Computed values

compound; system; method; remark; result
Si-doped SnO2 (P42/mnm, 4.17% of Sn sites substituted, 1.1×10²¹ cm⁻³); periodic array of neutral dopants, at the undoped r2SCAN lattice, site symmetry mmm; DFT (r2SCAN); not checked against measurements; "mean NN distance d_NN of Si 1.858 angstrom; minimum nearest-neighbour distance of Si 1.847 angstrom; longest first-neighbour distance around the silicon atom 1.881 angstrom; Si off-center displacement 0.00 angstrom; mean bond distance between the atom to be replaced and its first neighbours in the perfect host crystal 2.064 angstrom"
splitting of the Si–Si linkage in Si(SiH3)F2-SiH3 (a molecular model of silicon) by the combined action of two HF in water; explicit solvation by 3 extra waters, 1 molar etchant in preassociated form, associative channel; LC-ωPBE-D3(BJ)/SMD//B3LYP-D4; this method missed its lab check; "effective activation Gibbs energy at 25 °C (maximum rise above the lowest preceding minimum, reactants included) 107.8 kJ mol⁻¹; log10 k (Eyring, per bond, k in s⁻¹, 25 °C, 1 M preassociated etchant) -6.1"
antipolar orthorhombic (Pbca) ZrO2 with Sn on 6.25% of cation sites and uncompensated O vacancies on 1.56% of O sites; zero pressure, one Zr30Sn2O63 SQS; r2SCAN+rVV10; -; cell volume divided by the number of cation sites 33.67 Å3
the gas-phase dissociative ionization e⁻ + WOF4(NHMe2) → WOF3(NHMe2)⁺ + F + 2 e⁻; -; PBE0-D3(BJ)//ωB97X-D3(BJ); not checked against measurements; 0 K thermochemical limit for the reaction 11.98 eV
amorphous In-Ga-Zn-O (In:Ga:Zn = 4:2:3); O atom (neighbours Zn at 1.80 Å (which has 3 O), In at 2.07 Å (6 O), In at 2.14 Å (6 O)), quenched, defect-free, sample ID 1, 1 eV broadening applied, energy calibrant: measured ZnO peak; r2SCAN with half a core hole; "such values missed their lab check; a learned potential made the glass"; "rising-edge energy at 0.25 Mb in the O K-edge absorption spectrum 531.51 eV; centre of gravity of the oxygen K-edge X-ray absorption spectrum over 528–548 eV 538.47 eV; energy of the 1st of 3 peaks in the oxygen K-edge X-ray absorption spectrum 534.1 eV; O K-edge NEXAFS peak energy (2nd peak out of 3) 541.1 eV; O K-edge photoabsorption peak location (no. 3 of 3) 547.0 eV"
hydrogen interstitial defect in a-In-Zn-O, In/Zn = 1/5; structure 1, 150 atoms per cell, E_F = E_C, μ = ½E(H2); DD-PBE0; "a learned potential made the glass; not checked against measurements"; "lowest defect formation energy over all sites, charge state +1 -0.90 eV; energy of formation at the most favourable site (charge -1, only the hydride included at -1) 0.49 eV; formation energy at the energetically preferred site for a hydroxyl beside a pair of trapped electrons, net charge -1 -0.11 eV"
isolated neutral H–H diatomic system; zero of energy at infinitely separated atoms, lowest electronic state obtained; scalar-relativistic CCSD(T); not checked against measurements; "interatomic potential energy U(r) at r = 0.25 Å 15.46 eV; interatomic potential energy U(r) at r = 0.3 Å 8.207 eV; interatomic potential energy U(r) at r = 0.35 Å 3.590 eV; interatomic potential energy U(r) at r = 0.4 Å 0.563 eV; interatomic potential energy U(r) at r = 0.45 Å -1.449 eV; interatomic potential energy U(r) at r = 0.5 Å -2.786 eV"
initially bare monoclinic ZrO2(-111), after replacing 5.3 O per nm² by 2 Br each; 1.33 nm² cell; r2SCAN+rVV10; a rebuilt layer, which a real surface needn't reach; "VBM position of the slab on the absolute vacuum scale -7.56 eV; vacuum-aligned CBM energy of the slab -4.77 eV"